Computed values

r²SCAN predicts that orthorhombic Zn2Ga3Sn (Cmcm, #63) (remark: elastically unstable) has an elastic constant (C44) of 10.0 GPa, an elastic constant (C55) of -6.7 GPa and an elastic constant (C66) of 5.7 GPa.
r²SCAN gives monoclinic ScAu8Ga2 (C2/m, #12) an electrons per atom (filled shells, Ga 4p) of 2.3 and a band centre from the Fermi level (filled shells, Ga 4p) of -4.25 eV.
r²SCAN predicts that tetragonal LaY2GaC (P4/mmm, #123) has a resistivity times mean free path along worst axis of 116 ×10⁻¹⁶ Ω m².
r²SCAN gives orthorhombic La3Ga2Al3 (Cmcm, #63) an electrons per atom (filled shells, La 5d) of 2.1, a band centre from the Fermi level (filled shells, La 5d) of -1.52 eV, an electrons per atom (filled shells, La 4f) of 0.1, a band centre from the Fermi level (filled shells, La 4f) of -1.29 eV, an electrons per atom (filled shells, Ga 4s) of 1.0 and a band centre from the Fermi level (filled shells, Ga 4s) of -6.56 eV.
r²SCAN gives orthorhombic YSc3Ni2 (Pmc2_1, #26) a mean Bader basin volume (Y) of 18.0 Å³, a mean Bader basin volume (Sc) of 14.5 Å³ and a mean Bader basin volume (Ni) of 30.9 Å³.
r²SCAN predicts that orthorhombic Ba4Zn3In (Pmm2, #25) has a nearest neighbours (Zn–Zn) of 2.53 Å, a nearest neighbours (Zn–In) of 2.64 Å and a nearest neighbours (Ba–Zn) of 3.38 Å.
r²SCAN gives trigonal CaHf2P3 (P-3m1, #164) a quadrupole coupling size (Hf) of 202 MHz and a highest NQR line (Hf) of 43.3 MHz.
r²SCAN gives cubic Sr2BiInO6 (Pn-3, #201) an electrons per atom (filled shells, In 5p) of 0.7, a band centre from the valence band top (filled shells, In 5p) of -2.89 eV, an electrons per atom (filled shells, O 2p) of 5.1 and a band centre from the valence band top (filled shells, O 2p) of -1.53 eV.
r²SCAN gives monoclinic CeY3S6 (P2_1/m, #11) an electron density of states mass of 0.92 m_e, an effective density of conduction states at 300 K of 2.2e+19 per cm³, a distance to the next conduction band of its spin of 0.29 eV, a hole density of states mass of 23 m_e, an effective density of valence states at 300 K of 2.7e+21 per cm³ and a distance to the next valence band of its spin of 0.01 eV.
r²SCAN gives tetragonal MgV2Pd9 (P4/mmm, #123) a formation energy of -0.36 eV/atom.
r²SCAN gives tetragonal AuTl2 (I4/mcm, #140) a colour CIELAB (L*) of 85, a colour CIELAB (a*) of 1, a colour CIELAB (b*) of -1 and a colour CIELAB (C*) of 1.
r²SCAN predicts that orthorhombic ZrAuAl (Pnma, #62) has a states at the Fermi level per eV per atom of its element (Zr 4d) of 0.90, a states at the Fermi level per eV per atom of its element (Au 5d) of 0.11 and a states at the Fermi level per eV per atom of its element (Al 3p) of 0.19.
r²SCAN+U shifted to the HSE06 gap predicts that monoclinic La2ZnVO6 (P2_1/c, #14) has an onset of direct absorption at 1 per μm of 3.07 eV, a calculated onset above band gap of 0.18 eV, an onset of direct absorption at 10 per μm of 4.38 eV, a direct absorption at 589 nm of 0.00 per μm and an efficiency of an ideal solar cell 0.5 μm thick by direct absorption of 1.6 %.
r²SCAN gives La2MgGa3Al4 (P-4m2) a volume of 21.1 Å³/atom.
r²SCAN gives orthorhombic La2Ni2Al (Immm, #71) a shear modulus of 23.5 GPa, a Young's modulus of 63.7 GPa, a Poisson ratio of 0.36, a density of 6.72 g/cm³, a hydrostatic bulk modulus of 72.7 GPa and a universal anisotropy index of 0.32.
r²SCAN gives rhombohedral CaRhIr2Al4 (R-3m, #166) a mean interband ε2 from 800 to 2500 nm of 26.